r²SCAN run on Fe2NiCu (Pmmm) finished: magnetisation = 1.64 T, spin polarisation at Fermi level = -44 %